A Si dangling bond (backed by two Si and one Ge, a centre of the Pb family) near the interface of SiO2 on Si0.75Ge0.25(001) with the in-plane lattice parameter of the Si0.75Ge0.25 fixed to that of Si (0.9 Å into the Si0.75Ge0.25 from interface 1, total charge 0, reaction: Si-H + H2O → Si-OH + H2) was studied in r2SCAN + transition-state theory with a kT/h prefactor (remark: one path at one site in one model; an end point may not be fully relaxed; not checked against measurements), where its log10 k_−1 (k_−1 in s⁻¹, reverse step, ZPE-corrected) at 125 °C equals -9.7 and its log10 k_−1 (k_−1 in s⁻¹, reverse step, ZPE-corrected) at 400 °C equals -0.2.
oxygen vacancy (V_O) close to the interface between amorphous HfO2 and amorphous In3GaZn2O8 (0.5 Å into the amorphous In3GaZn2O8 from interface 2, total charge 0, reaction: the O vacancy + H2 → 2 H on its cations) was studied in r2SCAN + transition-state theory with a kT/h prefactor (remark: one path at one site in one model; may include a change elsewhere in the stack; a lower spin state wasn't relaxed; not checked against measurements), where its log10 k_−1 (k_−1 in s⁻¹, reverse step, ZPE-corrected) at 125 °C equals 0.0 and its log10 k_−1 (k_−1 in s⁻¹, reverse step, ZPE-corrected) at 400 °C equals 5.5.
Within HSE06 + transition-state theory with a kT/h prefactor, an As dangling bond (backed by one Al, one Ga and one In) near the interface of Al2O3 on As-terminated In0.5Ga0.5As(001) (1.1 Å into the In0.5Ga0.5As from interface 1, the upper As-terminated (001) face of In0.5Ga0.5As against Al2O3, total charge +1, reaction: As-H → bare As + H in a nearby bond) (remark: one path at one site in one model; the bonds that change differ from those named; may include a change elsewhere in the stack; not checked against measurements) is found to have a log10 k_−1 (k_−1 in s⁻¹, reverse step, ZPE-corrected) at 125 °C of 5.4 and a log10 k_−1 (k_−1 in s⁻¹, reverse step, ZPE-corrected) at 400 °C of 8.7.
oxygen vacancy (V_O) close to the interface between amorphous Al2O3 and amorphous InGa3Zn2O8 (0.8 Å into the amorphous InGa3Zn2O8 from interface 2, total charge +2, reaction: H in the O vacancy + H on a nearby anion → the vacancy + H2) was studied in r2SCAN + transition-state theory with a kT/h prefactor (remark: one path at one site in one model; not checked against measurements), where its log10 k_−1 (k_−1 in s⁻¹, reverse step, ZPE-corrected) at 125 °C equals -0.9 and its log10 k_−1 (k_−1 in s⁻¹, reverse step, ZPE-corrected) at 400 °C equals 4.9.
Within r2SCAN+rVV10 + transition-state theory with a kT/h prefactor, a Si dangling bond (backed by two Si and one O) near the interface of HfO2 on Si(001) (0.6 Å into the Si from interface 2, the lower (001) face of Si against HfO2, total charge 0, reaction: Si-H + H′2 → Si-H′ + HH′) (remark: one path at one site in one model; the products have a lower arrangement; the same calculation in HSE06 missed its lab check) is found to have a log10 k_−1 (k_−1 in s⁻¹, reverse step, ZPE-corrected) at 125 °C of -2.4 and a log10 k_−1 (k_−1 in s⁻¹, reverse step, ZPE-corrected) at 400 °C of 4.1.
A Si dangling bond (backed by three Si, a centre of the Pb family) near the interface of SiO2 on Si(110) (0.7 Å into the Si from interface 2, total charge 0, reaction: Si• + HF → Si-F + H) was studied in RPBE + transition-state theory with a kT/h prefactor (remark: one path at one site in one model; the released atom ends up bonded, not free; an end point may not be fully relaxed; more than one step, with one saddle converged; not checked against measurements), where its log10 k_−1 (k_−1 in s⁻¹, reverse step, ZPE-corrected) at 125 °C equals 2.5 and its log10 k_−1 (k_−1 in s⁻¹, reverse step, ZPE-corrected) at 400 °C equals 7.0.
V_O near the SiO2/Al0.25Ga0.75N interface on the polar faces of Al0.25Ga0.75N (1.0 Å into the amorphous SiO2 from interface 1, the metal face, (0001), of Al0.25Ga0.75N against SiO2, total charge 0, reaction: the O vacancy + H2 → 2 H on its cations) was studied in r2SCAN+rVV10 + transition-state theory with a kT/h prefactor (remark: one path at one site in one model; not checked against measurements), where its log10 k_−1 (k_−1 in s⁻¹, reverse step, ZPE-corrected) at 125 °C equals -2.7 and its log10 k_−1 (k_−1 in s⁻¹, reverse step, ZPE-corrected) at 400 °C equals 3.9.
Within r2SCAN + transition-state theory with a kT/h prefactor, a Ge dangling bond (backed by two Ge and one O) near the interface of GeO2 on Ge(001) (0.9 Å into the Ge from interface 1, total charge 0, reaction: Ge-H + H2O → Ge-OH + H2) (remark: one path at one site in one model; an end point may not be fully relaxed; more than one step, with one saddle converged; the products have a lower arrangement; not checked against measurements) is found to have a log10 k_−1 (k_−1 in s⁻¹, reverse step, ZPE-corrected) at 125 °C of 7.3 and a log10 k_−1 (k_−1 in s⁻¹, reverse step, ZPE-corrected) at 400 °C of 9.8.
a Si-centred dangling bond with mixed Si₂Ge back-bonding in HfO2/SiO2/Si0.75Ge0.25(001) strained to Si (0.4 Å into the Si0.75Ge0.25 from interface 1, the upper (001) face of Si0.75Ge0.25 against SiO2, total charge 0, reaction: Si-H → bare Si + H in a nearby bond) was studied in RPBE + transition-state theory with a kT/h prefactor (remark: one path at one site in one model; the products have a lower arrangement; the same calculation in HSE06 missed its lab check), where its log10 k_−1 (k_−1 in s⁻¹, reverse step, ZPE-corrected) at 125 °C equals 8.0 and its log10 k_−1 (k_−1 in s⁻¹, reverse step, ZPE-corrected) at 400 °C equals 10.2.
host Si-O bond close to the interface of an amorphous ZrO2 film on amorphous SiO2 (1.4 Å into the amorphous SiO2 from interface 1, total charge 0, reaction: Si-O + H2 → Si-H + H-O) was studied in r2SCAN + transition-state theory with a kT/h prefactor (remark: one path at one site in one model; the products have a lower arrangement; not checked against measurements), where its log10 k_−1 (k_−1 in s⁻¹, reverse step, ZPE-corrected) at 125 °C equals 1.9 and its log10 k_−1 (k_−1 in s⁻¹, reverse step, ZPE-corrected) at 400 °C equals 6.6.
Within r2SCAN + transition-state theory with a kT/h prefactor, oxygen atom at a regular site near the amorphous SiO2/amorphous InGaZnO4 interface, structural model 2 (1.7 Å into the amorphous SiO2 from interface 1, total charge +1, reaction: O-H → H on another O, sought towards the channel's middle) (remark: one path at one site in one model; not checked against measurements) is found to have a log10 k_−1 (k_−1 in s⁻¹, reverse step, ZPE-corrected) at 125 °C of -0.5 and a log10 k_−1 (k_−1 in s⁻¹, reverse step, ZPE-corrected) at 400 °C of 5.2.
an N vacancy near the interface of Al2O3 on GaN(0001) (4.1 Å into the GaN from interface 1, the Ga face, (0001), of GaN against Al2O3, total charge +2, reaction: H in the N vacancy → the vacancy + H on a nearby anion) was studied in HISS + transition-state theory with a kT/h prefactor (remark: one path at one site in one model; the products have a lower arrangement; not checked against measurements), where its log10 k_−1 (k_−1 in s⁻¹, reverse step, ZPE-corrected) at 125 °C equals 0.7 and its log10 k_−1 (k_−1 in s⁻¹, reverse step, ZPE-corrected) at 400 °C equals 5.9.